First-principles data

K4BaSnSe2Te2 (Pm) by r²SCAN -> mean distance from the Ba site to its first shell of neighbours 3.022 Å